Simulation summary

Within r²SCAN-L, Al4NSb3 (No. 121) (+4.5% uniaxial strain along [110], other dimensions held) is found to have a strain energy of 17.53 meV atom⁻¹ and a uniaxial tensile stress (negative in compression) of 5.388 GPa.

Within r²SCAN, ordered GaP0.75As0.25 (No. 156) (-1% biaxial strain in the (11-20) plane) is found to have a strain energy of 2.471 meV atom⁻¹ and a mean in-plane stress (negative in compression) of -1.916 GPa.

Within PET-OMAD-S (machine-learned potential), CdZn2SeTe2 (No. 3) (+2.4% uniaxial strain along [010], other dimensions held) is found to have a strain energy of 4.122 meV atom⁻¹ and a uniaxial tensile stress (negative in compression) of 2.141 GPa.

Within GGA-PBEsol, Ag2HgGeSe2Te2 (No. 42) (+3% uniaxial strain along [100]) is found to have a strain energy of 2.464 meV atom⁻¹ and a uniaxial tensile stress (negative in compression) of 0.901 GPa.